formula & symmetry & case & theory & result \\
\hline
tetragonal MnZnGa₂ & P4/mmm, No. 123 & Mg substituting for Mn, 1 out of 8 & HSE & density of states N(E) averaged over approximately EF ± 0.4 eV 0.230 states/eV per atom; spin polarization near the Fermi level 5.63 %; total magnetization of the cell 4.087 μB; maximum site-projected spin moment 4.182 μB \\
hexagonal ScTiSnN & P6₃mc, No. 186 & neutral missing N atom, 32-atom simulation cell & r²SCAN & density of states N(E) averaged over approximately EF ± 0.4 eV 0.525 states/eV per atom \\
orthorhombic GeSiCSn & Pmm2, No. 25 & N substituting for C (next to 4 Sn), 1 out of 8 & r²SCAN & density of states N(E) averaged over approximately EF ± 0.4 eV 0.183 states/eV per atom \\
monoclinic Ta₂V₄FeIr & Pm, No. 6 & - & GGA-PBEsol & density of states N(E) averaged over approximately EF ± 0.4 eV 0.803 states/eV per atom; modulus of rigidity (Hill average) 115.8 GPa; E_Hill 299.8 GPa; highest phonon frequency at q = 0 for the cell used in the calculation 363.1 cm⁻¹; energy of mixing ΔE_mix (reference states: V₆FeIr and Ta₆FeIr, both in space group Pm-3) 40.95 meV per atom; isotropic Poisson ratio (VRH) 0.294 \\